Simulation summary

| Crystal | Symmetry | Case | Theory | Remark | Surface energy [J/m2] |
|---|---|---|---|---|---|
| monoclinic AsBa₂GeN | P2₁/m | (0 1 0) surface plane, 8.4 Å film | r²SCAN+SOC | doubtful: it includes the strain energy of another functional's geometry | 0.44 |
| rhombohedral As₂HfMg | R3̄m | (112̄0) surface plane, 5.7 Å film | SevenNet-l3i5 (machine-learned potential) | - | 1.03 |
| trigonal Ag₂NaSe₂Tl | P3̄m1 | (112̄0) surface plane, 4.5 Å film | MS1 | doubtful: it includes the strain energy of another functional's geometry | 0.30 |
| rhombohedral Pb₅S₃Te₂ | R3̄m | (0 1 0) surface plane, 4.3 Å film | HISS | doubtful: it includes the strain energy of another functional's geometry | 0.17 |
| Au6Sn2Bi | C2/c | (001) surface, 14.0 Å film | hybrid DFT (HSE06) | doubtful: it includes the strain energy of another functional's geometry | 0.39 |
| tetragonal CoFe₄NiPt₂ | P4mm | (1 1 0) surface plane, 3.8 Å film | MACE-MPA-0 (machine-learned potential) | - | 2.02 |
| tetragonal rubidium tetrachlorochromate(II) | I4/mmm | (1 0 0) surface plane, 12.4 Å film | SevenNet-0 (machine-learned potential) | - | 0.19 |
| orthorhombic Ir₂Ni | Pnma | (0 0 1) surface plane, 15.8 Å film | DFT (LDA) | doubtful: it includes the strain energy of another functional's geometry | 2.90 |
| orthorhombic Cu₅P₂ | Ibam | (0 1 0) surface plane, 11.1 Å film | hybrid DFT (HSE06) | doubtful: it includes the strain energy of another functional's geometry | 0.92 |
| tetragonal Al₃Au₄ | I4/mmm | (1 1 0) surface plane, 9.8 Å film | SCAN+rVV10 | doubtful: it includes the strain energy of another functional's geometry | 0.99 |
| orthorhombic CsGaHg₂Se₄ | I222 | (0 0 1) surface plane, 4.6 Å film | DFT (LDA) | doubtful: it includes the strain energy of another functional's geometry | 0.21 |
| monoclinic Hf₂PdSi₂ | C2/m | (1 0 0) surface plane, 13.4 Å film | SevenNet-l3i5 (machine-learned potential) | - | 1.75 |
| rhombohedral AgAl₄Ni₃ | R3m | (112̄0) surface plane, 6.8 Å film | SevenNet-0 (machine-learned potential) | - | 0.98 |
| YPdGe2 | Cmcm | (001) surface, 6.4 Å film | hybrid DFT (HSE06) | doubtful: it includes the strain energy of another functional's geometry | 1.08 |
| tetragonal Ga₂NbTa₂ | P4/mbm | (1 0 0) surface plane, 10.3 Å film | DFT (LDA) | doubtful: it includes the strain energy of another functional's geometry | 2.99 |
| monoclinic N₆TaTi₅ | C2/m | (0 1 0) surface plane, 13.5 Å film | DFT-PBEsol | - | 2.81 |
| orthorhombic CdS₂Zn | Pmc2₁ | (1 1 0) surface plane, 10.2 Å film | MACE-MPA-0 (machine-learned potential) | - | 0.32 |
| tetragonal Ba₂Zn | I4/mmm | (1 1 0) surface plane, 14.3 Å film | vdW-DF3-opt1 | doubtful: it includes the strain energy of another functional's geometry | 0.48 |
| monoclinic Pb₅STe₄ | C2/m | (0 1 0) surface plane, 9.0 Å film | PET-OMat-S (machine-learned potential) | - | 0.19 |
| PtAg5 | P4/mmm | (110) surface, 6.0 Å film | DFT (r2SCAN) | - | 1.18 |
| Au5Zn2 | C2/c | (001) surface, 11.0 Å film | hybrid DFT (HSE06) | doubtful: it includes the strain energy of another functional's geometry | 0.92 |
| Ta4In | C2/m | (100) surface, 13.5 Å film | DFT-PBEsol | - | 3.45 |
| trigonal La₃SSb₂ | P3̄m1 | (101̄0) surface plane, 15.3 Å film | PET-OMat-S (machine-learned potential) | - | 1.05 |
| monoclinic B₂FeNi | P2₁/m | (0 1 0) surface plane, 9.0 Å film | DFT (r2SCAN) | doubtful: it includes the strain energy of another functional's geometry | 2.75 |
| HfIr2In | I4/mmm | (100) surface, 8.6 Å film | PET-MAD-S 1.6 (machine-learned potential) | - | 2.09 |
| rhombohedral Ba₅Sr₂ | R3̄m | (112̄0) surface plane, 10.2 Å film | DFT-PBEsol | - | 0.38 |
| Ba2N | R-3m | (10-11) surface, 10.1 Å film | hybrid DFT (HSE06) | doubtful: it includes the strain energy of another functional's geometry | 0.23 |
| tetragonal AlMoTi₂ | P4/mmm | (1 1 0) surface plane, 11.4 Å film | rev-vdW-DF2 | doubtful: it includes the strain energy of another functional's geometry | 2.33 |
| orthorhombic K₂PdS₂ | Pbam | (1 0 0) surface plane, 13.6 Å film | DFT (LDA) | doubtful: it includes the strain energy of another functional's geometry | 0.56 |
| Pt3Cu4Al | R3m | (11-20) surface, 4.1 Å film | EAM (force field) | - | 2.01 |
| monoclinic Al₅Co₂Ir₂Ni | P2/m | (1 1 0) surface plane, 5.3 Å film | DFT (r2SCAN) | - | 2.73 |
| orthorhombic AlCuZn₂ | Pmmn | (1 0 0) surface plane, 6.4 Å film | DFT-PBEsol | - | 0.95 |